r²SCAN+rVV10 gives the (101) surface of Rb3BN2 (I4/mmm) (another cut) (remark: may be polar) a specific surface energy of 0.4 J/m2.